First-principles data

r2SCAN+rVV10 gives AsGa₄In₂NP₄ (space group P1, triclinic) (-1% (100) biaxial strain) an elastic strain energy of 2.049 meV per atom and an average in-plane stress (tensile positive) of -1.631 GPa.

HSE06 predicts that ZnBi2ZrO6 (space group R3) has a computed electronic band gap of 4.2 eV.

PET-OMat-S (machine-learned potential) predicts that BaLaZn₄ (space group F4̄3m, cubic) has a bulk elastic modulus of 39 GPa.

PBEsol gives Al₃As₂P (space group P6₃mc, hexagonal) a minimum optical phonon frequency ω_min at the Γ point (imaginary modes negative) of 44.90 1/cm, an average electronic part of the relative permittivity of 9.160, a directionally averaged lattice thermal conductivity κ_L at 300 K of 39.23 W/m-K, an in-plane (⊥ c) lattice thermal conductivity at 300 K of 44.43 W/m-K, a c-axis phonon thermal conductivity κ_ph at T = 300 K of 28.81 W/m-K and a direction-averaged lattice contribution to the thermal conductivity at 300 K with every element isotopically pure of 39.23 W/m-K.

HSE06 gives C₂V₂Zr (space group R3̄m, rhombohedral) a computed electronic band gap of 0.0 eV.

PBEsol predicts that AuTa₄ (space group Fmmm, orthorhombic) (-3% (010) biaxial strain, out-of-plane dimension fixed) has a minimum optical phonon frequency ω_min at the Γ point (imaginary modes negative) of 21.89 1/cm.

vdW-DF2 gives CaCu₄Rh (space group F4̄3m, cubic) a density of states N(E) averaged over approximately E_F ± 0.2 eV of 0.390 states/eV per atom.

r2SCAN gives ordered Sn₀.₇₅Ge₀.₂₅Te (space group Pm3̄m, cubic) a ρ of 6.331 g/cm^3, an average nearest-neighbor distance of 3.134 angstrom, a lattice parameter a of 6.269 angstrom, a mean separation ⟨d⟩ between tin and its 6 closest neighbors of 3.134 angstrom and a mean separation ⟨d⟩ between germanium and its 6 closest neighbors of 3.134 angstrom.